DFT results

Within PBE+D3(BJ), WS₃ (space group P6/mmm) (remark: doubtful) is found to have an energy relative to the P4/nmm structure of 15.60 meV/atom.
Within PBE+D3(BJ), PdTa₂S₂Se₄ (space group C2/m) (+2% (010) biaxial strain) is found to have a lattice constant a of 12.30 Å, a lattice constant b of 3.299 Å, a lattice constant c of 10.60 Å, a density of 7.361 g/cm³, a mean distance to the nearest neighbour of 2.478 Å and a shortest distance from Ta to its first shell of neighbours of 2.479 Å.
CdHgZn₂S₄ (space group P3m1) (+2% (101̄0) biaxial strain) was studied in DFT-LDA (remark: without LO-TO splitting), where its top optical phonon equals 336 cm⁻¹.
Sr₂CoMnO₅ (space group P4/mmm) (ε = +2.4% along [001], all other strain components zero) was studied in DFT (PBE), where its density of states within about 0.2 eV of the Fermi level equals 0.665 states/eV per atom, its spin polarisation near the Fermi level equals -77.44 %, its largest spin moment on one atom equals 3.004 μB, its energy relative to the unstrained cell equals 4.693 meV/atom and its uniaxial stress, positive in tension equals 5.004 GPa.